{"compound": "MgHfRuRh", "space_group": "F-43m", "method": "r²SCAN", "permittivity at 633 nm (ε1)": -5.5, "permittivity at 633 nm (ε2)": 13}